Simulation summary

Within PBEsol, a (100)-oriented surface of CaMn2Ge2 (I4/mmm, tetragonal) (d_slab = 3.9 Å) is found to have a surface energy γ of 1.6 J/m2.

A (010)-oriented surface of Sc2GaN3 (Immm, orthorhombic) (d_slab = 8.9 Å) was studied in SevenNet-0+D3(BJ) (machine-learned potential), where its surface energy γ equals 1.5 J/m2.

Within revPBE, a (111)-oriented surface of Ti (titanium) (Fm-3m, cubic) (d_slab = 19.0 Å) (remark: doubtful: it includes the strain energy of another functional's geometry) is found to have a surface energy γ of 1.8 J/m2. When Ti (phase not stated) is measured, the mean surface energy is 1.7 J/m² (high temperature, printed temperature unit doubtful).

A (010)-oriented surface of orthorhombic platinum silicide (Pnma, orthorhombic) (d_slab = 7.3 Å) was studied in PBE, where its surface energy γ equals 1.4 J/m2.

Within PET-OMat-S (machine-learned potential), a (11-20)-oriented surface of In2GaAlN4 (P3m1, trigonal) (d_slab = 8.4 Å) is found to have a surface energy γ of 1.3 J/m2.

Within MACE-MPA-0 (machine-learned potential), a (100)-oriented surface of PdNiGaAs (Pmn2_1, orthorhombic) (d_slab = 7.0 Å) is found to have a surface energy γ of 1.0 J/m2.

A (11-20)-oriented surface of CdZnS2 (P3m1, trigonal) (d_slab = 7.9 Å) was studied in PET-OMat-S (machine-learned potential), where its surface energy γ equals 0.3 J/m2.

A (11-20)-oriented surface of CdZnSe2 (P3m1, trigonal) (d_slab = 8.1 Å) was studied in LDA, where its surface energy γ equals 0.4 J/m2.

Within PET-OMat-S (machine-learned potential), a (10-10)-oriented surface of hcp aluminum (P6_3/mmc, hexagonal) (d_slab = 12.4 Å) is found to have a surface energy γ of 0.7 J/m2. Experiment gives Al (Fm-3m) a mean surface energy of 0.98 J/m² (crystal-vapor).

A (100)-oriented surface of famatinite-type Cu3SbSe4 (d_slab = 11.5 Å) was studied in r²SCAN (remark: doubtful: it includes the strain energy of another functional's geometry), where its surface energy γ equals 0.6 J/m2.

A (0001)-oriented surface of Ti3Se4 (P6_3/m, hexagonal) (d_slab = 8.9 Å) was studied in PBE, where its surface energy γ equals 0.8 J/m2.

Within LDA, a (110)-oriented surface of inverse Heusler Mn2CoSi (F-43m, cubic) (d_slab = 4.0 Å) (remark: doubtful: it includes the strain energy of another functional's geometry) is found to have a surface energy γ of 2.9 J/m2.